| Compound | Method | Frequency of the M–CO stretching mode for atop-bound CO [cm⁻¹] |
|---|---|---|
| Au₃Pd/Re(0001) surface (T = 0 °C) | RPBE harmonic vibrations | 374 |